Computed values

compound  space group  system  functional  near-Fermi-level density of states (DOS, window half-width ≈ 0.4 eV) [states/eV per atom]
La2Co  R-3m  -  SOGGA  0.943
LaAg<sub>8</sub>Te<sub>6</sub>  R-3  In<sub>Ag</sub> defect (7-fold site), 1-in-16 replacement  r2SCAN+rVV10  0.138